hexagonal BN, B_N–Si_B, +1 charge state, lattice parameters fixed at experimental values by DFT-r2SCAN → Bader charge on a single B atom at 1.1 Å from the defect centre -1.27 e, q_Bader(N) averaged over 2 atoms 1.9 Å from the defect center -2.23 e, q_Bader(B) averaged over 2 atoms 2.3 Å from the defect center 1.80 e, q_Bader(B) averaged over 2 atoms 2.6 Å from the defect center 2.23 e, Bader charge on a single N atom at 2.6 Å from the defect centre -2.31 e, q_Bader(N) averaged over 2 atoms 2.8 Å from the defect center -2.22 e
an extra B atom in amorphous Ta50C25N25, relaxed from the largest voids, mean over sites by DFT-r2SCAN (remark: a learned potential made the glass) → atoms-in-molecules (AIM) charge on B at the saddle of the easiest diffusion jump 0.10 e, Bader atomic volume of B at the saddle point of the lowest-barrier jump 8.4 Å^3, magnetic moment of B at the saddle point of the lowest-barrier hop 0 μB, shortest interatomic distance to B at the saddle point of the minimum-barrier jump 1.53 Å